## Na2BaSiSe4 (I-42m), (100) surface, 3.7 Å film
DFT-HSE06 results
theoretical lowest direct bandgap: 2.683 eV

## lead(IV) sulfide (PbS2) (Pnnm)
WC results
theoretical lowest direct bandgap: 0.785 eV

## HfTi2SiC4 (P3m1)
HISS results
theoretical lowest direct bandgap: 1.838 eV
hole conductivity effective mass (directional harmonic mean): 1.251 m_e

## Rb2CaZn2Se4 (C2/m)
DFT-HSE06 results
theoretical lowest direct bandgap: 2.774 eV

## (010) ordered CdS0.2Se0.2Te0.6 surface (Cm), film thickness 4.4 Å
HISS results
theoretical lowest direct bandgap: 3.121 eV

## Bi4Sb2Se4Te5 (Cm), sheet, 1 layer
TASK results
theoretical lowest direct bandgap: 1.627 eV

## Mg2CdS2Se (Cmc21), (010) surface, 3.6 Å film
DFT-HSE06 results
theoretical lowest direct bandgap: 3.965 eV

## CaOBr (C2/m), ultrathin sheet, 3-layer
HSE06+D3 results
theoretical lowest direct bandgap: 5.096 eV